Calculated properties

r²SCAN+D4 gives CdBiS2Br (C2/m) a static dielectric constant κ of 30.6.
DFT-PBEsol gives K2MgGeSeS3 (Cm) a static dielectric constant κ of 8.4.
DFT-r2SCAN predicts that the lithium yttrium sulfide LiYS2 (R-3m) has a static dielectric constant κ of 18.4.
DFT-PBEsol gives Ca4SSe3 (Cmmm) (-3.6% biaxial strain in the (001) plane) a static dielectric constant κ of 11.5.
DFT-PBEsol predicts that the cesium beryllium phosphide CsBe4P3 (P4/mmm) (remark: doubtful) has a static dielectric constant κ of 15.4.
DFT-r2SCAN predicts that the calcium tungsten sulfide Ca2WS5 (C2) (remark: doubtful) has a static dielectric constant κ of 13.1.
DFT-r2SCAN predicts that InGaAl4P6 (P3m1) (-3% biaxial strain in the (0001) plane, other dimensions held) has a static dielectric constant κ of 9.9.
DFT-PBEsol gives InGaAlN3 (P3m1) (remark: doubtful) a static dielectric constant κ of 11.5.
DFT-PBEsol predicts that the rubidium bismuth telluride RbBiTe2 (R-3m) (remark: doubtful) has a static dielectric constant κ of 28.2.
BLYP+D3(BJ) predicts that Na2CsNbO4 (I-42m) (-2% biaxial strain in the (001) plane) has a static dielectric constant κ of 6.0.
DFT-r2SCAN predicts that the potassium scandium sulfide KScS2 (P-3m1) has a static dielectric constant κ of 13.2.
DFT-PBEsol gives the sodium scandium sulfide NaScS2 (P-3m1) a static dielectric constant κ of 15.9.
DFT-r2SCAN predicts that the cadmium zinc sulfide CdZn6S7 (R3m) has a static dielectric constant κ of 8.7.
DFT (LDA) predicts that Sc2AsPO6 (R3m) has a static dielectric constant κ of 9.3.
DFT-PBEsol predicts that B5P2AsBiSb (P1) has a static dielectric constant κ of 12.3.
Experimentally, unstrained YInO3 (hexagonal, P63cm) has a static permittivity of 10 (298 K, impedance analysis). r²SCAN+D3(BJ) predicts that orthorhombic perovskite yttrium indium oxide (-1.6% biaxial strain parallel to (010)) has a static dielectric constant κ of 21.7.
DFT-PBEsol predicts that Na3GaP2O8 (C2/m) has a static dielectric constant κ of 11.7.
DFT-r2SCAN gives IrSbP (P21/c) (+3% biaxial strain in the (001) plane) (remark: doubtful) a static dielectric constant κ of 26.8.
DFT-PBEsol predicts that the gallium aluminum nitride Ga2Al5N7 (R3m) has a static dielectric constant κ of 9.0.
DFT-PBEsol gives tin carbide (P42/mnm) (remark: doubtful) a static dielectric constant κ of 13.1.
DFT-PBEsol gives Lu2BiAsO8 (C2) (in the Lu2BiSbO8 lattice) (remark: doubtful) a static dielectric constant κ of 18.2.
DFT-r2SCAN predicts that CsKRb2Li4Te4 (I4mm) has a static dielectric constant κ of 8.3.
r²SCAN+D3(BJ)-ATM predicts that NaLi2SbBr6 (R-3) (on the lattice of NaLi2AsBr6) has a static dielectric constant κ of 10.4.
DFT-r2SCAN predicts that MgTlF3 (Pm-3m) has a static dielectric constant κ of 14.5.
DFT-r2SCAN predicts that AlPTeSe3 (P1) has a static dielectric constant κ of 8.8.
DFT-r2SCAN predicts that Ge3Se4O2 (P1) ((010) plane strained biaxially by +2.4%, remaining dimensions unchanged) has a static dielectric constant κ of 10.2.
Measurements on AlNbO4 (C2/m) at ambient pressure find a static permittivity of 12 (ceramic, at microwave frequency). DFT-r2SCAN predicts that AlNbO4 (F-43m) (at 2 GPa) has a static dielectric constant κ of 3.8.
DFT-r2SCAN predicts that Na2AcYTe3S (Pm) has a static dielectric constant κ of 13.7.
DFT-r2SCAN gives the calcium scandium oxide Ca3Sc2O6 (I4/mmm) (in the Ca3Al2O6 lattice) a static dielectric constant κ of 32.7.
DFT-PBEsol gives MgBeGe2P4 (I-4) (remark: doubtful) a static dielectric constant κ of 12.5.
DFT-PBEsol gives CdAlGeN3 (P21) a static dielectric constant κ of 11.0.
DFT-PBEsol predicts that Ra2Mg4Se3S3 (C2) has a static dielectric constant κ of 15.1.